{"compound": "unsupported (010) nanosheet comprising 3 cationic layers of m-HfO2 (P21/c)", "system": "uncovered surfaces", "method": "LDA on r²SCAN+rVV10 geometries", "remark": "not checked against measurements; it may have no barrier to the lower form; only metastable", "specific surface energy (mean of both faces) [J/m^2]": 2.45, "excess energy over the monoclinic bulk crystal (space group P21/c) [meV per cation]": 1343.7, "absolute electrostatic potential energy difference between the vacuum regions on either side of the slab [eV]": 0.00}